DFT results

tetragonal GaIr4La2Sb3 (space group P-4m2), Sb-121 Mossbauer data by r2SCAN -> mean isomer shift against InSb 2.62 mm/s
monoclinic CaLa2Sb4Y (space group P2/m), Sb-121 Mossbauer data by r²SCAN+rVV10 -> mean isomer shift against InSb 0.88 mm/s
Ba2Au5Sb3 (space group Ibam), 121Sb Mössbauer spectrum by r²SCAN+rVV10 -> mean isomer shift against InSb -0.06 mm/s
orthorhombic LaNbRh2Sb2 (space group Pmn21), Sb-121 Mossbauer data by r2SCAN -> mean isomer shift against InSb 1.79 mm/s
Pd5Sb2 (space group C2/m), 121Sb Mössbauer spectrum by r2SCAN -> mean isomer shift against InSb 1.49 mm/s
Zr5Sb3 (space group Pnma), 121Sb Mössbauer spectrum by r2SCAN -> mean isomer shift against InSb 2.13 mm/s
tetragonal Ca5In4Sb5 (space group P4nc), Sb-121 Mossbauer data by r²SCAN+rVV10 -> mean isomer shift against InSb 0.37 mm/s
tetragonal AuPd3Sb4Sr2 (space group P-4m2), Sb-121 Mossbauer data by r2SCAN -> mean isomer shift against InSb 0.08 mm/s